Formula	Symmetry	Case	Functional	Remark	Surface energy [J/m2]
Ti3Rh2Pt2	C2/m	(001) surface, 12.6 Å film	r²SCAN	-	2.04
Ba2In6Sn	#164	(10-10) slab, 11.7 Å thick film	PET-OMat-S (machine-learned potential)	-	0.35
Ti4AgZn	#123	(110) slab, 4.2 Å thick film	r²SCAN	-	1.92
CuIrS2	#10	(100) slab, 11.8 Å thick film	MACE-MPA-0 (machine-learned potential)	-	0.90
3R-YCuO2	-	(10-10) slab, 7.1 Å thick film	r²SCAN	doubtful: it includes the strain energy of another functional's geometry	2.15
Hf2Si	#189	(10-10) slab, 6.3 Å thick film	r2SCAN+SOC	-	2.35
CaScTaIr2	#119	(100) slab, 8.7 Å thick film	r²SCAN	-	1.60
beta-SbO2	#15	(001) slab, 9.1 Å thick film	PBEsol	-	1.29